W2S3Se [C2/m]; PBE+D3(BJ); unit-cell edge length a 25.27 angstrom; cell parameter along the b axis 3.185 angstrom; c 5.512 angstrom; mass density 8.313 g/cc; average nearest-neighbour interatomic distance 2.428 angstrom; interaxial angle β in the conventional cell 102.1 degrees